Q: What does PBE+D3(BJ) give for the Cl$_{\mathrm{Se}}$ defect in MoSeTe (space group P6$_{3}$mc, #186) (+1% biaxial strain in the (0001) plane, 1/8 doping)?
A: The substitution energy is 0.7 eV.

Q: What does LDA give for the Sn$_{\mathrm{Ga}}$ defect in calcite-type GaBO$_{3}$ (1 of 8 replaced) (remark: doubtful: it includes the strain energy of another functional's geometry)?
A: The substitution energy is 3.0 eV.

Q: What does PBE+D3(BJ) give for the As$_{\mathrm{Se}}$ defect in Zn$_{3}$SnMg$_{2}$S$_{3}$Se$_{3}$ (space group P31m, #157) (1 of 9 replaced) (remark: doubtful: it includes the strain energy of another functional's geometry)?
A: The substitution energy is 1.4 eV.

Q: What does r²SCAN+rVV10 give for the Si$_{\mathrm{Al}}$ defect in Al$_{4}$CuRu (space group I422, #97) (1 of 16 replaced) (remark: doubtful: it includes the strain energy of another functional's geometry)?
A: The substitution energy is 0.3 eV.

Q: What does PBE give for the Cl$_{\mathrm{S}}$ defect in GaLiS$_{2}$ (space group I-42d, #122) (1 of 16 replaced)?
A: The substitution energy is 1.0 eV.

Q: What does PBEsol give for the Al$_{\mathrm{Hg}}$ defect in HgZn$_{2}$SeTe$_{2}$ (space group I-4m2, #119) (1 of 5 replaced) (remark: doubtful)?
A: The substitution energy is 0.3 eV.

Q: What does PBE give for Sb substituting for Ni (site 1 of 2) in Ni2ZrTiO6 (space group R3) (1 in 8)?
A: The substitution energy is 0.6 eV.

Task: estimate the PBEsol result for the Hg$_{\mathrm{K}}$ defect in perovskite MgKF$_{3}$ (space group Pm-3m, #221) (1 of 7 replaced).
Answer: substitution energy 4.8 eV